compound	system	functional	remark	mean effective co-ordination number of gadolinium	mean distance from Gd to its bonded neighbours [Å]	avg. Gd partial charge (Bader) [e]	closest Gd···Gd contact distance [Å]	shortest Gd–vacancy distance d(Gd–V_O) [Å]	change in bond vectors far from the dopant atoms (mean) [Å]
a free-standing (001) film of 6 cation layers cut from antipolar orthorhombic (Pbca) Hf0.5Zr0.5O2	indexed on a 10.0 × 5.2 × 5.1 Å cell, Hf and Zr in alternate planes, bare, doped with 2 Gd for Hf and 1 O vacancy per 53 Å² cell, dopants in the middle layers	r2SCAN+rVV10	not checked against measurements; the doped film is only metastable	7.05	2.314	2.12	4.83	3.26	0.13